Y-doped wurtzite Al$_{0.67}$Sc$_{0.33}$N with Y on 8.33% of cation sites, biaxially strained (+3%) (0001) film, single Al$_{28}$Sc$_{16}$Y$_4$N$_{48}$ SQS, coherent polarization reversal through the layered hexagonal phase / DFT (LDA) (remark: not checked against measurements) / switching barrier 40.1 meV per formula unit / energy of the reversed state relative to the start, with the dopants left in place 4.1 meV per formula unit
Pca2₁ Hf$_{0.5}$Zr$_{0.5}$O$_2$ with Ca on 6.25% and W on 6.25% of the cation sites, unstressed, a single quasi-random Hf$_{14}$Zr$_{14}$Ca$_2$W$_2$O$_{64}$ supercell, uniform P reversal in which polar and spacer layers trade places / DFT (r2SCAN) (remark: not checked against measurements) / switching barrier 34.8 meV per formula unit / energy of the reversed state relative to the start, with the dopants left in place -4.3 meV per formula unit / spontaneous polarization (half the charge switched along c) 50.9 μC/cm²
Cr-substituted polar orthorhombic Hf$_{0.5}$Zr$_{0.5}$O$_2$ with Cr on 6.25% of cation sites and 1.56% of the O sites vacant to compensate it, no applied stress, one quasirandom Hf$_{15}$Zr$_{15}$Cr$_2$O$_{63}$ supercell, lowest-energy route found for polarity inversion of 32 f.u., path unconstrained / HSE06 on r2SCAN+rVV10 geometries (remark: not checked against measurements; the saddle is unconfirmed) / switching barrier 37.2 meV per formula unit
Pca2₁ Hf$_{0.5}$Zr$_{0.5}$O$_2$ with Gd on 12.5% and Ta on 12.5% of the cation sites, unstressed, a single quasi-random Hf$_{12}$Zr$_{12}$Gd$_4$Ta$_4$O$_{64}$ supercell, uniform P reversal in which polar and spacer layers trade places / HSE06 on r2SCAN+rVV10 geometries (remark: not checked against measurements; may be too low, as this method's own top may lie elsewhere; another path to the same state is lower) / switching barrier 22.9 meV per formula unit
La-doped wurtzite AlN with La on 8.33% of cation sites, filling adjacent (0001) planes one after another, Al$_{44}$La$_4$N$_{48}$ cell at zero stress, uniform ferroelectric switching through the h-BN-like structure / DFT (LDA) (remark: not checked against measurements) / switching barrier 262.6 meV per formula unit / energy of the reversed state relative to the start, with the dopants left in place 0.0 meV per formula unit / spontaneous polarization (half the charge switched along c) 128.2 μC/cm²
polar orthorhombic ZrO$_2$ with Te substituting for 12.5% of the cations, unstressed, a single quasi-random Zr$_{28}$Te$_4$O$_{64}$ supercell, uniform P reversal in which polar and spacer layers trade places / HSE06 on r2SCAN+rVV10 geometries (remark: not checked against measurements) / switching barrier 71.5 meV per formula unit
polar orthorhombic (Pca21) ZrO$_2$, (111) thin film, +1% biaxial misfit strain, collective polarization reversal passing through the tetragonal structure / DFT (LDA) (remark: not checked against measurements) / switching barrier 36.3 meV per formula unit / spontaneous polarization (half the charge switched along c) 54.1 μC/cm²
La-doped wurtzite Al$_{0.83}$Sc$_{0.17}$N with La on 16.7% of cation sites, 0 GPa, one Al$_{32}$Sc$_8$La$_8$N$_{48}$ quasirandom supercell, spatially uniform +P to −P switching through P6_3/mmc / DFT (r2SCAN) (remark: not checked against measurements) / switching barrier 222.7 meV per formula unit / energy of the reversed state relative to the start, with the dopants left in place -22.1 meV per formula unit / spontaneous polarization (half the charge switched along c) 108.5 μC/cm²
Pb-substituted polar orthorhombic HfO$_2$ with Pb on 9.38% of cation sites and 4.69% of the O sites vacant to compensate it, no applied stress, one quasirandom Hf$_{29}$Pb$_3$O$_{61}$ supercell, lowest-energy route found for polarity inversion of 32 f.u., path unconstrained / r2SCAN+rVV10 (remark: not checked against measurements) / switching barrier 51.4 meV per formula unit
polar orthorhombic (Pca21) Hf0.5Zr0.5O2 with W on 6.25% of the cation sites and compensating vacancies on 3.12% of the cation sites, stress-free, one quasi-random Zr15Hf14W2O64 cell, lowest unconstrained path found for polarization reversal in 32 formula units / DFT-PBEsol (remark: not checked against measurements) / switching barrier 31.2 meV per formula unit
magnesium- and tantalum-codoped wurtzite AlN, with 25% and 12.5% of cation sites occupied, respectively, biaxially strained (-2%) (0001) film, single Al$_{30}$Mg$_{12}$Ta$_6$N$_{48}$ SQS, coherent polarization reversal through the layered hexagonal phase / DFT (LDA) (remark: not checked against measurements) / switching barrier 339.4 meV per formula unit / energy of the reversed state relative to the start, with the dopants left in place -0.8 meV per formula unit / spontaneous polarization (half the charge switched along c) 133.9 μC/cm²
Gd-substituted polar orthorhombic Hf$_{0.5}$Zr$_{0.5}$O$_2$ with Gd on 6.25% of cation sites and 1.56% of the O sites vacant to compensate it, unstressed, a single quasi-random Hf$_{15}$Zr$_{15}$Gd$_2$O$_{63}$ supercell, uniform P reversal in which polar and spacer layers trade places / DFT (LDA) (remark: not checked against measurements) / switching barrier 42.3 meV per formula unit / energy of the reversed state relative to the start, with the dopants left in place 19.7 meV per formula unit / spontaneous polarization (half the charge switched along c) 50.8 μC/cm²
polar orthorhombic (Pca21) Hf0.5Zr0.5O2 with Ti on 6.25% of the cation sites, (111) film at +1% biaxial strain, one quasi-random Hf15Zr15Ti2O64 cell, uniform polarization reversal with the polar and spacer layers swapping roles / HSE06 on r2SCAN+rVV10 geometries (remark: not checked against measurements; may be too low, as this method's own top may lie elsewhere; another path to the same state is lower) / switching barrier 25.8 meV per formula unit
Al-substituted polar orthorhombic HfO$_2$ with Al on 6.25% of cation sites and 1.56% of the O sites vacant to compensate it, (001) epitaxial film, biaxial strain of -3%, alloy modelled by one Hf$_{30}$Al$_2$O$_{63}$ SQS, spatially uniform switching via a tetragonal structure / HSE06 on r2SCAN+rVV10 geometries (remark: not checked against measurements) / switching barrier 82.9 meV per formula unit
Er-substituted polar orthorhombic Hf$_{0.5}$Zr$_{0.5}$O$_2$ with Er on 12.5% of cation sites and 3.12% of the O sites vacant to compensate it, zero stress, one Hf$_{14}$Zr$_{14}$Er$_4$O$_{62}$ SQS supercell, coherent switching, oxygen moving across the cation planes, Pbcm pathway / HSE06 on r2SCAN+rVV10 geometries (remark: not checked against measurements) / switching barrier 191.8 meV per formula unit
wurtzite ZnO with Mg on 25% of the cation sites, with the dopants confined to every second basal plane, stress-free, Zn36Mg12O48 cell, lowest unconstrained path found for polarization reversal in 48 formula units / HSE06 on r2SCAN+rVV10 geometries (remark: not checked against measurements) / switching barrier 51.0 meV per formula unit
polar orthorhombic (Pca21) ZrO2 with Ni on 6.25% of the cation sites and compensating vacancies on 3.12% of the O sites, stress-free, one quasi-random Zr30Ni2O62 cell, uniform polarization reversal with oxygen crossing the cation planes, through Pbcm / HSE06 on r2SCAN+rVV10 geometries (remark: not checked against measurements) / switching barrier 166.9 meV per formula unit
polar orthorhombic HfO$_2$ with Si substituting for 6.25% of the cations, (001) epitaxial film, biaxial strain of -1%, alloy modelled by one Hf$_{30}$Si$_2$O$_{64}$ SQS, spatially uniform switching via a tetragonal structure / HSE06 on r2SCAN+rVV10 geometries (remark: not checked against measurements; the tetragonal structure is distorted) / switching barrier 48.6 meV per formula unit
Pca21-phase Hf$_{0.5}$Zr$_{0.5}$O$_2$ doped with 3.12% La and 3.12% Sc (cation-site basis) and containing 1.56% compensating O vacancies (O-site basis), zero stress, single Hf$_{15}$Zr$_{15}$LaScO$_{63}$ SQS, homogeneous polarization switching via the tetragonal phase / DFT-PBEsol (remark: not checked against measurements; the tetragonal structure is distorted) / switching barrier 51.6 meV per formula unit / energy of the reversed state relative to the start, with the dopants left in place 23.3 meV per formula unit / spontaneous polarization (half the charge switched along c) 49.1 μC/cm²
polar orthorhombic (Pca21) Hf0.5Zr0.5O2 with Al on 6.25% of the cation sites and compensating vacancies on 1.56% of the O sites, (001) film at -3% biaxial strain, one quasi-random Hf15Zr15Al2O63 cell, lowest unconstrained path found for polarization reversal in 32 formula units / DFT-PBEsol (remark: not checked against measurements) / switching barrier 29.7 meV per formula unit
Sc-substituted polar orthorhombic ZrO$_2$ with Sc on 12.5% of cation sites and 3.12% of the O sites vacant to compensate it, zero stress, single Zr$_{28}$Sc$_4$O$_{62}$ SQS, homogeneous polarization switching via the tetragonal phase / DFT (r2SCAN) (remark: not checked against measurements; the polar phase is strongly distorted) / switching barrier 11.6 meV per formula unit / energy of the reversed state relative to the start, with the dopants left in place 5.7 meV per formula unit / spontaneous polarization (half the charge switched along c) 38.7 μC/cm²
Al-substituted polar orthorhombic ZrO$_2$ with Al on 6.25% of cation sites and 1.56% of the O sites vacant to compensate it, biaxially strained (-2%) (001) film, single Zr$_{30}$Al$_2$O$_{63}$ SQS, coherent polarization reversal, O-crossing path through Pbcm (cation planes traversed) / DFT (LDA) (remark: not checked against measurements) / switching barrier 117.3 meV per formula unit / energy of the reversed state relative to the start, with the dopants left in place 22.1 meV per formula unit / spontaneous polarization (half the charge switched along c) 67.5 μC/cm²
Sc-doped wurtzite AlN with Sc on 16.7% of cation sites, biaxially strained (-1%) (0001) film, single Al$_{40}$Sc$_8$N$_{48}$ SQS, coherent polarization reversal through the layered hexagonal phase / DFT (r2SCAN) (remark: not checked against measurements) / switching barrier 413.8 meV per formula unit / energy of the reversed state relative to the start, with the dopants left in place 1.2 meV per formula unit
zinc- and hafnium-codoped wurtzite GaN, with 25% and 25% of cation sites occupied, respectively, 0 GPa, one Ga$_{24}$Zn$_{12}$Hf$_{12}$N$_{48}$ quasirandom supercell, spatially uniform +P to −P switching through P6_3/mmc / DFT (r2SCAN) (remark: not checked against measurements) / switching barrier 201.1 meV per formula unit / energy of the reversed state relative to the start, with the dopants left in place -3.9 meV per formula unit / spontaneous polarization (half the charge switched along c) 116.0 μC/cm²